{"compound": "hydroxylated monoclinic HfO2(-111), with 2.3 terminal OH, 2.3 bridging OH and 2.3 H2O per nm²", "system": "C atom (in C5H7O2; bonded to O and 2 C; one of 2 alike) of reacted acetylacetone (enol) (split into C5H7O2 (on Hf) and H (on O)), coverage 0.76 per nm²", "method": "PBEsol ΔSCF on r2SCAN+rVV10 geometries", "remark": "not checked against measurements; other products may be lower", "core-level C 1s binding-energy shift (relative to C bonded to O and 2 C in gaseous Hacac, C-O 1.25 Å, C-C 1.43 to 1.50 Å) [eV]": -1.07}
{"compound": "clean NiAl(110) surface", "system": "ordered monolayer of the alkyne C8H6 (R-C≡CH → RCC* + ½ H2, R = phenyl)", "method": "optB88-vdW on rev-vdW-DF2 geometries", "remark": "this kind of calculation missed its lab check", "packing density with the lowest energy per molecule (out of 3.46 and 4.33) [molecules/nm²]": 4.33}
{"compound": "a-In–Ga–Zn–O with cation ratio In:Ga:Zn = 2:3:1", "system": "O atom (of a hydroxyl; neighbours In at 2.18 Å (which has 6 O), In at 2.35 Å (6 O), In at 2.36 Å (6 O); H at 0.974 Å; 0.97 Å from the defect) at interstitial H (charge +1; as a hydroxyl; nearest metals In at 2.7 Å, In at 2.8 Å, In at 2.9 Å, In at 2.9 Å and In at 3.0 Å)", "method": "LAK with a full core hole on r2SCAN geometries", "remark": "such values missed their lab check; a learned potential made the glass", "shift of the onset of the O K-edge absorption (relative to the same atom without the defect) [eV]": 2.43, "shift of the centroid of the O K-edge absorption (relative to the same atom without the defect) [eV]": 1.05}
{"compound": "adatom of hydrogen on the (100)-oriented tungsten surface", "system": "most favorable site, 1.2 H atoms nm⁻²", "method": "rev-vdW-DF2", "vibrational frequency of H in the fixed host (lowest of three modes) [cm⁻¹]": 455, "vibrational frequency of H in the fixed host (middle of three modes) [cm⁻¹]": 1112, "vibrational frequency of H in the fixed host (highest of three modes) [cm⁻¹]": 1270}